GaAs (gallium arsenide), hydrogen interstitial complexed with sulfur substituting for arsenic (H_{i}–S_{As}), charge +1, spin 1/2, about C3v symmetry, nucleus: S with 1 H at 1.60 Å and 3 Ga at 2.45 Å, part of the defect and with the most spin by PBEsol on HSE06 geometries (remark: this charge is never the stable one; the isotropic part lacks core polarization) => ³³S hfcc a_iso 70.9 MHz, ³³S anisotropic hf interaction constant b (A_parallel = a_iso + 2b) 27.6 MHz